{"formula": "monoclinic monocalcium silicate", "sg": "No. 15", "case": "temperature: 300", "experiment": "CaSiO3 (wollastonite, P-1): thermal conductivity 4.03 W/(m K) (polycrystal, 298 K, average over crystal orientations)", "xc": "HSE06", "maximum directional lattice thermal conductivity κ_lat at room temperature (BTE with HSE06 force constants) [W/mK]": 6.10, "mean lattice contribution to the thermal conductivity at room temperature with all elements monoisotopic (Boltzmann equation, HSE06) [W/mK]": 4.03, "four-phonon scattering fraction for heat-carrying phonons at room temperature (BTE, HSE06) [%]": 11.6, "phonon mean free path at 50% cumulative lattice thermal conductivity at room temperature (BTE, HSE06) [nm]": 6.3, "aa component of the lattice thermal conductivity tensor at room temperature (phonon Boltzmann equation, DFT-HSE06) [W/mK]": 3.19, "b-axis lattice thermal conductivity at room temperature (HSE06, phonon BTE) [W/mK]": 2.79}
{"formula": "beta-mercuric peroxide", "case": "temperature: 300", "xc": "HSE06+D3", "maximum directional lattice thermal conductivity κ_lat at room temperature (BTE with HSE06 force constants) [W/mK]": 20.66, "mean lattice contribution to the thermal conductivity at room temperature with all elements monoisotopic (Boltzmann equation, HSE06) [W/mK]": 8.41, "four-phonon scattering fraction for heat-carrying phonons at room temperature (BTE, HSE06) [%]": 22.1, "phonon mean free path at 50% cumulative lattice thermal conductivity at room temperature (BTE, HSE06) [nm]": 22.6, "aa component of the lattice thermal conductivity tensor at room temperature (phonon Boltzmann equation, DFT-HSE06) [W/mK]": 20.66, "b-axis lattice thermal conductivity at room temperature (HSE06, phonon BTE) [W/mK]": 2.10}
{"formula": "monoclinic CuBTeSe", "sg": "No. 9", "xc": "HSE06", "maximum directional lattice thermal conductivity κ_lat at room temperature (BTE with HSE06 force constants) [W/mK]": 7.62}
{"formula": "rhombohedral MnZrO₃", "sg": "No. 161", "case": "temperature: 300", "xc": "HSE06", "remark": "without scattering by spins", "maximum directional lattice thermal conductivity κ_lat at room temperature (BTE with HSE06 force constants) [W/mK]": 7.36, "mean lattice contribution to the thermal conductivity at room temperature with all elements monoisotopic (Boltzmann equation, HSE06) [W/mK]": 6.89, "aa component of the lattice thermal conductivity tensor at room temperature (phonon Boltzmann equation, DFT-HSE06) [W/mK]": 6.61, "b-axis lattice thermal conductivity at room temperature (HSE06, phonon BTE) [W/mK]": 6.61, "lattice thermal conductivity along the c axis at room temperature (BTE, HSE06) [W/mK]": 7.36}
{"formula": "tetragonal HgCdTe₂", "sg": "No. 115", "case": "temperature: 300", "xc": "HSE06", "maximum directional lattice thermal conductivity κ_lat at room temperature (BTE with HSE06 force constants) [W/mK]": 1.73, "mean lattice contribution to the thermal conductivity at room temperature with all elements monoisotopic (Boltzmann equation, HSE06) [W/mK]": 1.65, "four-phonon scattering fraction for heat-carrying phonons at room temperature (BTE, HSE06) [%]": 32.0, "phonon mean free path at 50% cumulative lattice thermal conductivity at room temperature (BTE, HSE06) [nm]": 51.3, "aa component of the lattice thermal conductivity tensor at room temperature (phonon Boltzmann equation, DFT-HSE06) [W/mK]": 1.73, "b-axis lattice thermal conductivity at room temperature (HSE06, phonon BTE) [W/mK]": 1.73}
{"formula": "LiNi3AlO5", "sg": "C2/m", "case": "temperature: 300", "xc": "HSE06", "remark": "without scattering by spins", "maximum directional lattice thermal conductivity κ_lat at room temperature (BTE with HSE06 force constants) [W/mK]": 12.26, "mean lattice contribution to the thermal conductivity at room temperature with all elements monoisotopic (Boltzmann equation, HSE06) [W/mK]": 10.75, "aa component of the lattice thermal conductivity tensor at room temperature (phonon Boltzmann equation, DFT-HSE06) [W/mK]": 12.23, "b-axis lattice thermal conductivity at room temperature (HSE06, phonon BTE) [W/mK]": 8.96, "lattice thermal conductivity along the c axis at room temperature (BTE, HSE06) [W/mK]": 11.05}
{"formula": "rutile-type cobaltous fluoride", "case": "temperature: 300", "xc": "HSE06", "remark": "without scattering by spins", "maximum directional lattice thermal conductivity κ_lat at room temperature (BTE with HSE06 force constants) [W/mK]": 13.87, "mean lattice contribution to the thermal conductivity at room temperature with all elements monoisotopic (Boltzmann equation, HSE06) [W/mK]": 10.16, "aa component of the lattice thermal conductivity tensor at room temperature (phonon Boltzmann equation, DFT-HSE06) [W/mK]": 8.30, "b-axis lattice thermal conductivity at room temperature (HSE06, phonon BTE) [W/mK]": 8.30, "lattice thermal conductivity along the c axis at room temperature (BTE, HSE06) [W/mK]": 13.87}
{"formula": "orthorhombic BaNi₂F₆", "sg": "No. 62", "case": "temperature: 300, grain: 50", "xc": "HSE06", "remark": "without scattering by spins", "maximum directional lattice thermal conductivity κ_lat at room temperature (BTE with HSE06 force constants) [W/mK]": 2.86, "mean lattice contribution to the thermal conductivity at room temperature with all elements monoisotopic (Boltzmann equation, HSE06) [W/mK]": 2.49, "aa component of the lattice thermal conductivity tensor at room temperature (phonon Boltzmann equation, DFT-HSE06) [W/mK]": 2.20, "b-axis lattice thermal conductivity at room temperature (HSE06, phonon BTE) [W/mK]": 2.86, "lattice thermal conductivity along the c axis at room temperature (BTE, HSE06) [W/mK]": 2.38}
{"formula": "pyrochlore Y2Ge2O7", "sg": "Fd-3m", "xc": "HSE06", "maximum directional lattice thermal conductivity κ_lat at room temperature (BTE with HSE06 force constants) [W/mK]": 6.33}
{"formula": "orthorhombic C2A", "sg": "No. 46", "xc": "HSE06", "maximum directional lattice thermal conductivity κ_lat at room temperature (BTE with HSE06 force constants) [W/mK]": 6.00}
{"formula": "double perovskite lanthanum magnesium titanate", "xc": "HSE06", "maximum directional lattice thermal conductivity κ_lat at room temperature (BTE with HSE06 force constants) [W/mK]": 4.87}
{"formula": "Mg4HgS5", "sg": "R3m", "xc": "HSE06", "maximum directional lattice thermal conductivity κ_lat at room temperature (BTE with HSE06 force constants) [W/mK]": 11.02}
{"formula": "tetragonal Mg₂HgZnS₄", "sg": "No. 121", "case": "temperature: 300", "xc": "HSE06", "maximum directional lattice thermal conductivity κ_lat at room temperature (BTE with HSE06 force constants) [W/mK]": 5.57, "mean lattice contribution to the thermal conductivity at room temperature with all elements monoisotopic (Boltzmann equation, HSE06) [W/mK]": 5.06, "four-phonon scattering fraction for heat-carrying phonons at room temperature (BTE, HSE06) [%]": 20.7, "phonon mean free path at 50% cumulative lattice thermal conductivity at room temperature (BTE, HSE06) [nm]": 92.4, "aa component of the lattice thermal conductivity tensor at room temperature (phonon Boltzmann equation, DFT-HSE06) [W/mK]": 5.57, "b-axis lattice thermal conductivity at room temperature (HSE06, phonon BTE) [W/mK]": 5.57}
{"formula": "orthorhombic lithium metaantimonate", "sg": "No. 52", "xc": "HSE06", "maximum directional lattice thermal conductivity κ_lat at room temperature (BTE with HSE06 force constants) [W/mK]": 4.27}
{"formula": "Mg2CdS3", "sg": "Cc", "case": "temperature: 300", "xc": "HSE06", "maximum directional lattice thermal conductivity κ_lat at room temperature (BTE with HSE06 force constants) [W/mK]": 9.47, "mean lattice contribution to the thermal conductivity at room temperature with all elements monoisotopic (Boltzmann equation, HSE06) [W/mK]": 8.61, "four-phonon scattering fraction for heat-carrying phonons at room temperature (BTE, HSE06) [%]": 10.0, "phonon mean free path at 50% cumulative lattice thermal conductivity at room temperature (BTE, HSE06) [nm]": 218.9, "aa component of the lattice thermal conductivity tensor at room temperature (phonon Boltzmann equation, DFT-HSE06) [W/mK]": 8.83, "b-axis lattice thermal conductivity at room temperature (HSE06, phonon BTE) [W/mK]": 7.57}
{"formula": "orthorhombic Sc₃AgS", "sg": "No. 63", "case": "temperature: 300", "xc": "HSE06", "remark": "without scattering by electrons; metallic, and in good metals electrons carry most of the heat; the lattice part leaves out scattering by electrons, so may be too high", "maximum directional lattice thermal conductivity κ_lat at room temperature (BTE with HSE06 force constants) [W/mK]": 4.91, "mean lattice contribution to the thermal conductivity at room temperature with all elements monoisotopic (Boltzmann equation, HSE06) [W/mK]": 4.18, "aa component of the lattice thermal conductivity tensor at room temperature (phonon Boltzmann equation, DFT-HSE06) [W/mK]": 4.91, "b-axis lattice thermal conductivity at room temperature (HSE06, phonon BTE) [W/mK]": 2.84, "lattice thermal conductivity along the c axis at room temperature (BTE, HSE06) [W/mK]": 4.65}